HSE06 (partly with r2SCAN force constants) + T-matrix run on 4H-SiC, boron in an interstitial position (B_i), 4H polytype, charge state +3 (remark: not checked against measurements; the defect's scattering is probably a little low; a charged defect's resonance can depend on the cell's size; from a small supercell, whose images affect the defect strongly) finished: lowest resonant phonon-scattering frequency (sharp or broad, from the scattering phase shifts) = 11 THz